Relaxed structures from a DFT study of these cases:
- AgNbO3 (P21/c)
- perovskite AgNbO3; stress-free
- ilmenite-type AgNbO3; stress-free
- 4H hexagonal AgNbO3; stress-free
- defect-pyrochlore AgNbO3; stress-free

They can include metastable forms, forms that only their symmetry keeps from distorting, and reference structures, such as a clean host or a free molecule. Many lattices were held, and may come from another functional. Learned potentials proposed many of the starting structures, and made any amorphous part.

A crystal, started in the perovskite structure (4 Ag, 4 Nb and 12 O atoms), relaxed in PBEsol with the lattice free:
20
Lattice="3.9543 3.9621 0.0833 3.8686 -3.8761 -0.0031 -0.0818 -0.0882 -7.8454" pbc="T T T"
Ag -0.034 -0.078 -7.751
O 2.148 1.556 -7.764
Ag 3.849 -0.1 -7.742
O 5.517 2.167 -7.71
O 3.825 -1.754 -6.106
O 6.081 -0.042 -6.074
Nb 1.959 -1.936 -5.721
Nb 2.015 1.985 -5.708
O 1.586 -0.082 -5.547
O 3.87 1.584 -5.52
O 5.528 -1.716 -3.842
Ag -0.004 -0.057 -3.822
Ag 3.89 -0.07 -3.817
O 6.109 1.647 -3.793
O 2.193 -0.074 -2.193
O 3.916 2.212 -2.139
Nb 2.079 1.794 -1.813
Nb 5.916 1.839 -1.688
O 3.862 -2.264 -1.643
O 5.551 -0.035 -1.6

A crystal, started in the perovskite structure (AgNbO3), relaxed in PBEsol with the lattice free:
{"group": "P2_1/c", "cell": {"a": 5.581, "b": 5.444, "c": 7.911, "beta": 91.87}, "sites": [["Ag", "4e", 0.2384, 0.2494, 0.0043], ["Nb", "4e", 0.2554, 0.7309, 0.2752], ["O", "4e", 0.0365, 0.0405, 0.7846], ["O", "4e", 0.2493, 0.6792, 0.0047], ["O", "4e", 0.4594, 0.0348, 0.2146]]}

A crystal, started in the perovskite structure (4 Ag, 4 Nb and 12 O atoms), relaxed in r2SCAN+rVV10 with the lattice free:
20
Lattice="3.9482 3.9356 0.0584 3.8925 -3.8802 -0.0025 -0.0566 -0.0613 -7.9037" pbc="T T T"
Ag 3.877 -0.078 -7.852
O 2.196 1.593 -7.865
Ag 0.005 -0.094 -7.844
O 5.605 2.104 -7.79
O 3.886 -1.769 -6.147
O 6.144 -0.061 -6.094
Nb 5.781 -1.944 -6.035
Nb 5.787 1.929 -5.665
O 1.689 -0.093 -5.638
O 3.909 1.604 -5.593
O 5.599 -1.778 -3.915
Ag 3.88 -0.069 -3.899
Ag 0.047 -0.044 -3.894
O 6.158 1.654 -3.838
O 2.226 -0.074 -2.161
O 3.952 2.148 -2.169
Nb 2.065 1.982 -2.063
Nb 2.055 -1.962 -1.787
O 3.927 -2.288 -1.665
O 5.619 -0.042 -1.661
